DFT results

YSeF (P4/nmm) | hybrid DFT (HSE06) | calculated lowest direct bandgap: 1.86 eV